Calculated properties

Q: What does PET-OMat-S (machine-learned potential) give for Cd3ZnS3Se (P3m1)?
A: The B$_{0}$ is 53 GPa.

Task: estimate the Stillinger-Weber (force field) result for Zn$_{5}$S$_{4}$Se (R3m) (+1% strain applied along the [1$\bar{1}$00] axis).
Answer: atomic volume 20.5 Å³ per atom

Task: estimate the Tersoff (force field) result for GeSi13 (R3m) (-3% uniaxial strain along [1-100]).
Answer: atomic volume 19.9 Å³ per atom

Task: estimate the GGA-PBE result for Ba$_{2}$H$_{3}$NS$_{6}$ (P$\bar{6}$2m).
Answer: mass per unit volume 3.021 g/cm3, mean NN distance 1.785 Å, a 8.290 Å, length of lattice vector c 4.470 Å and average distance from the S site to the atoms in its nearest-neighbour shell 1.519 Å

In experiments on unstrained Pd3P (Fe3C type, oP16, Pnma), the band gap is 0 eV (a metal, no gap).
Q: What does r²SCAN give for Pd$_{3}$P (Pnma) (+1.6% strain applied along the [010] axis)?
A: The theoretical bandgap is 0.00 eV.

Task: estimate the HSE06@PBE result for ZnMgF$_{4}$ (Cmmm) ([010]–[001] shear strain: +3%).
Answer: theoretical direct band gap 7.370 eV

Q: What does GGA-PBEsol give for wurtzite MgTe (biaxially strained by -1% in the (0001) plane)?
A: The average high-frequency dielectric constant is 5.571, the mean long-wavelength refractive index is 2.360 and the signed birefringence (n$_{ε}$ − n$_{ω}$) is 0.028.

Task: estimate the r²SCAN result for Al$_{2}$GaInN$_{4}$ (Pm).
Answer: electron effective mass m* 0.22 m_0